Simulation summary

When La3Ga4Ge4 [P2/m] is calculated with r2SCAN, the phonon-limited resistivity at 300 K along the best direction in r2SCAN, with any correction for spin-orbit coupling is 28.50 μΩ cm.
When the vanadium carbide V2C [P-3m1, no. 164] is calculated with r2SCAN, the phonon-limited resistivity at 300 K along the best direction in r2SCAN, with any correction for spin-orbit coupling is 21.37 μΩ cm.
When the strontium aluminum silicide Sr2Al2Si3 [C2/m, no. 12] is calculated with r2SCAN, the phonon-limited resistivity at 300 K along the best direction in r2SCAN, with any correction for spin-orbit coupling is 60.54 μΩ cm.
We ran r2SCAN on ScCuIn2 intermetallic [I4/mmm, no. 139] and found that its phonon-limited resistivity at 300 K along the best direction in r2SCAN, with any correction for spin-orbit coupling is 11.46 μΩ cm.
We ran r2SCAN on Pd2Al intermetallic [Pnma, no. 62] and found that its phonon-limited resistivity at 300 K along the best direction in r2SCAN, with any correction for spin-orbit coupling is 10.13 μΩ cm.
We ran r2SCAN on the lanthanum sulfide La4S3 [Cmmm, no. 65] and found that its phonon-limited resistivity at 300 K along the best direction in r2SCAN, with any correction for spin-orbit coupling is 32.83 μΩ cm.
We ran r2SCAN on Ti2GeN [P63/mmc] and found that its phonon-limited resistivity at 300 K along the best direction in r2SCAN, with any correction for spin-orbit coupling is 15.19 μΩ cm.
When the zirconium niobium boride ZrNbB2 [Amm2, no. 38] is calculated with r2SCAN, the phonon-limited resistivity at 300 K along the best direction in r2SCAN, with any correction for spin-orbit coupling is 7.93 μΩ cm.
When the titanium vanadium carbide TiVC [I-42d, no. 122] is calculated with r2SCAN, the phonon-limited resistivity at 300 K along the best direction in r2SCAN, with any correction for spin-orbit coupling is 30.49 μΩ cm.
When Nb2GaC MAX phase [P6_3/mmc, no. 194] is calculated with r2SCAN, the phonon-limited resistivity at 300 K along the best direction in r2SCAN, with any correction for spin-orbit coupling is 18.62 μΩ cm.
We ran r2SCAN on the vanadium aluminum carbide V5AlC2 [Immm, no. 71] and found that its phonon-limited resistivity at 300 K along the best direction in r2SCAN, with any correction for spin-orbit coupling is 27.92 μΩ cm.
When B2 ScZn is calculated with r2SCAN, the phonon-limited resistivity at 300 K along the best direction in r2SCAN, with any correction for spin-orbit coupling is 20.49 μΩ cm.